{"formula": "trigonal TaTi2C2Si", "sg": "No. 156", "case": "applied [1-100]–[11-20] shear of +1.5%", "xc": "r2SCAN", "average nearest-neighbour interatomic distance [Å]": 2.223, "shortest Si nearest-neighbour distance [Å]": 2.645, "longest Si bond length in the first coordination shell [Å]": 2.690}
{"formula": "tetragonal KLiSnN2", "sg": "No. 115", "case": "(100) in-plane biaxial strain of +1%, no out-of-plane cell relaxation", "xc": "PBEsol", "average nearest-neighbour interatomic distance [Å]": 2.250, "shortest Li nearest-neighbour distance [Å]": 2.105, "longest Li bond length in the first coordination shell [Å]": 2.117}
{"formula": "anatase TiO2", "sg": "No. 141", "case": "applied [100]–[001] shear of +4.5%", "xc": "PBEsol", "average nearest-neighbour interatomic distance [Å]": 1.927, "shortest Ti nearest-neighbour distance [Å]": 1.925, "longest Ti bond length in the first coordination shell [Å]": 1.989}
{"formula": "tetragonal Mn6ZnGeC2", "sg": "No. 123", "case": "[001] axis strained by +1.5%, remaining dimensions unchanged", "xc": "LDA", "average nearest-neighbour interatomic distance [Å]": 2.020, "shortest Zn nearest-neighbour distance [Å]": 2.632, "longest Zn bond length in the first coordination shell [Å]": 2.712}